First-principles data

MgPd₄GaAl₂ (R3̄m, #166) / r2SCAN / number of electrons in occupied 3p states per Al atom: 2.3 / centre of gravity of the occupied Al 3p states with respect to the Fermi energy: -3.84 eV
CuCoCr4S8 (F-43m) / r2SCAN / number of electrons in occupied 3d states per Cu atom: 9.6 / centre of gravity of the occupied Cu 3d states with respect to the Fermi energy: -2.00 eV / number of electrons in occupied 3d states per Co atom: 7.4 / centre of gravity of the occupied Co 3d states with respect to the Fermi energy: -2.61 eV / number of electrons in occupied 3d states per Cr atom: 4.7 / centre of gravity of the occupied Cr 3d states with respect to the Fermi energy: -2.22 eV
NbTe4 (P4/mcc) / r2SCAN+rVV10 / number of electrons in occupied 4d states per Nb atom: 4.3 / centre of gravity of the occupied Nb 4d states with respect to the Fermi energy: -2.96 eV / number of electrons in occupied 5s states per Te atom: 1.9 / centre of gravity of the occupied Te 5s states with respect to the Fermi energy: -11.70 eV / number of electrons in occupied 5p states per Te atom: 4.1 / centre of gravity of the occupied Te 5p states with respect to the Fermi energy: -3.42 eV
ScZrIn2 (Cmmm) / r2SCAN / number of electrons in occupied 5p states per In atom: 2.4 / centre of gravity of the occupied In 5p states with respect to the Fermi energy: -2.69 eV
Cd₂AsCl₂ (P2₁/c, #14) / r2SCAN+rVV10 / number of electrons in occupied 3p states per Cl atom: 5.7 / barycentre of the filled part of the Cl 3p band referenced to the valence band edge Ev: -3.69 eV
LaYCr₂O₈ (I4̄m2, #119) / r2SCAN+U / number of electrons in occupied 3d states per Cr atom: 3.9 / barycentre of the filled part of the Cr 3d band referenced to the valence band edge Ev: -5.04 eV / number of electrons in occupied 2p states per O atom: 4.7 / barycentre of the filled part of the O 2p band referenced to the valence band edge Ev: -4.08 eV
CsCr(PO₄)₂ (C2/m, #12) / r2SCAN+U / number of electrons in occupied 5p states per Cs atom: 6.0 / centre of gravity of the occupied Cs 5p states with respect to the Fermi energy: -5.42 eV / number of electrons in occupied 3d states per Cr atom: 3.9 / centre of gravity of the occupied Cr 3d states with respect to the Fermi energy: -3.63 eV / number of electrons in occupied 3p states per P atom: 1.0 / centre of gravity of the occupied P 3p states with respect to the Fermi energy: -5.07 eV
CoPTe (Pca21) / r2SCAN / number of electrons in occupied 5p states per Te atom: 4.0 / barycentre of the filled part of the Te 5p band referenced to the valence band edge Ev: -3.85 eV
Ni5RhGe2 (Pbam) / r2SCAN / number of electrons in occupied 3d states per Ni atom: 8.8 / centre of gravity of the occupied Ni 3d states with respect to the Fermi energy: -2.04 eV / number of electrons in occupied 4d states per Rh atom: 8.4 / centre of gravity of the occupied Rh 4d states with respect to the Fermi energy: -3.07 eV / number of electrons in occupied 4s states per Ge atom: 1.5 / centre of gravity of the occupied Ge 4s states with respect to the Fermi energy: -9.72 eV
CaNiSn (C2/m) / r2SCAN / number of electrons in occupied 3d states per Ni atom: 9.0 / centre of gravity of the occupied Ni 3d states with respect to the Fermi energy: -1.85 eV / number of electrons in occupied 5s states per Sn atom: 1.6 / centre of gravity of the occupied Sn 5s states with respect to the Fermi energy: -7.72 eV / number of electrons in occupied 5p states per Sn atom: 3.5 / centre of gravity of the occupied Sn 5p states with respect to the Fermi energy: -2.74 eV
Ba₂CuAu₆Bi (C2/m, #12) / r2SCAN / number of electrons in occupied 5p states per Ba atom: 6.0 / centre of gravity of the occupied Ba 5p states with respect to the Fermi energy: -13.97 eV / number of electrons in occupied 3d states per Cu atom: 9.8 / centre of gravity of the occupied Cu 3d states with respect to the Fermi energy: -2.51 eV / number of electrons in occupied 5d states per Au atom: 9.8 / centre of gravity of the occupied Au 5d states with respect to the Fermi energy: -4.44 eV
Sr₂Pd₃Si₂ (C2/m, #12) / r2SCAN / number of electrons in occupied 4d states per Pd atom: 9.4 / centre of gravity of the occupied Pd 4d states with respect to the Fermi energy: -3.41 eV / number of electrons in occupied 3p states per Si atom: 3.2 / centre of gravity of the occupied Si 3p states with respect to the Fermi energy: -2.87 eV
C₈H₅Cl₂NO₂S₄ (P1̄, #2) / r2SCAN+rVV10 / number of electrons in occupied 2p states per N atom: 3.5 / barycentre of the filled part of the N 2p band referenced to the valence band edge Ev: -5.41 eV / number of electrons in occupied 3p states per S atom: 3.8 / barycentre of the filled part of the S 3p band referenced to the valence band edge Ev: -4.00 eV / number of electrons in occupied 3p states per Cl atom: 4.9 / barycentre of the filled part of the Cl 3p band referenced to the valence band edge Ev: -4.29 eV
Y₆SiP₂Se₃ (C2/m, #12) / r2SCAN / number of electrons in occupied 4d states per Y atom: 2.0 / number of electrons in occupied 3p states per Si atom: 3.3 / centre of gravity of the occupied Si 3p states with respect to the Fermi energy: -1.88 eV / number of electrons in occupied 3p states per P atom: 4.0 / centre of gravity of the occupied P 3p states with respect to the Fermi energy: -3.30 eV / number of electrons in occupied 4p states per Se atom: 4.7
Ba₂LaYSe₄ (P2/m, #10) / r2SCAN+rVV10 / number of electrons in occupied 4p states per Se atom: 4.9 / centre of gravity of the occupied Se 4p states with respect to the Fermi energy: -4.22 eV
La₂Ag₃ (Fdd2, #43) / r2SCAN / number of electrons in occupied 5d states per La atom: 2.3 / centre of gravity of the occupied La 5d states with respect to the Fermi energy: -1.69 eV / number of electrons in occupied 4f states per La atom: 0.1 / centre of gravity of the occupied La 4f states with respect to the Fermi energy: -1.77 eV / number of electrons in occupied 4d states per Ag atom: 9.7 / centre of gravity of the occupied Ag 4d states with respect to the Fermi energy: -5.10 eV
Hf₄Ni₃Ir (Pmm2, #25) / r2SCAN / number of electrons in occupied 5d states per Hf atom: 3.1 / centre of gravity of the occupied Hf 5d states with respect to the Fermi energy: -2.57 eV / number of electrons in occupied 3d states per Ni atom: 8.8 / centre of gravity of the occupied Ni 3d states with respect to the Fermi energy: -2.32 eV / number of electrons in occupied 5d states per Ir atom: 8.0 / centre of gravity of the occupied Ir 5d states with respect to the Fermi energy: -3.47 eV
MgRhCuIn (F4̄3m, #216) / r2SCAN / number of electrons in occupied 5p states per In atom: 2.7 / centre of gravity of the occupied In 5p states with respect to the Fermi energy: -3.43 eV
ScMgSn (P6₃/mmc, #194) / r2SCAN / number of electrons in occupied 3d states per Sc atom: 2.0 / centre of gravity of the occupied Sc 3d states with respect to the Fermi energy: -1.74 eV / number of electrons in occupied 5s states per Sn atom: 1.5 / centre of gravity of the occupied Sn 5s states with respect to the Fermi energy: -8.25 eV / number of electrons in occupied 5p states per Sn atom: 3.8 / centre of gravity of the occupied Sn 5p states with respect to the Fermi energy: -3.04 eV
Nb2GaAl (P21/m) / r2SCAN / number of electrons in occupied 3p states per Al atom: 2.1 / centre of gravity of the occupied Al 3p states with respect to the Fermi energy: -3.22 eV
Mg₇Ga₃ (C2/m, #12) / r2SCAN / number of electrons in occupied 4s states per Ga atom: 1.7 / centre of gravity of the occupied Ga 4s states with respect to the Fermi energy: -6.23 eV / number of electrons in occupied 4p states per Ga atom: 3.5 / centre of gravity of the occupied Ga 4p states with respect to the Fermi energy: -2.54 eV
Ba₇Ge₆ (Pnma, #62) / r2SCAN / number of electrons in occupied 5p states per Ba atom: 6.0 / centre of gravity of the occupied Ba 5p states with respect to the Fermi energy: -13.85 eV / number of electrons in occupied 4s states per Ge atom: 1.6 / centre of gravity of the occupied Ge 4s states with respect to the Fermi energy: -7.54 eV / number of electrons in occupied 4p states per Ge atom: 3.7 / centre of gravity of the occupied Ge 4p states with respect to the Fermi energy: -1.38 eV
Sm5Ru19P12 (P-62m) / r2SCAN / number of electrons in occupied 5d states per Sm atom: 2.2 / centre of gravity of the occupied Sm 5d states with respect to the Fermi energy: -2.81 eV / number of electrons in occupied 4d states per Ru atom: 7.4 / centre of gravity of the occupied Ru 4d states with respect to the Fermi energy: -2.59 eV / number of electrons in occupied 3p states per P atom: 3.3 / centre of gravity of the occupied P 3p states with respect to the Fermi energy: -5.02 eV
Ti₄CN₂ (Cmcm, #63) / r2SCAN / number of electrons in occupied 3d states per Ti atom: 2.7 / centre of gravity of the occupied Ti 3d states with respect to the Fermi energy: -2.92 eV / number of electrons in occupied 2p states per C atom: 3.4 / centre of gravity of the occupied C 2p states with respect to the Fermi energy: -3.73 eV / number of electrons in occupied 2p states per N atom: 4.1 / centre of gravity of the occupied N 2p states with respect to the Fermi energy: -5.53 eV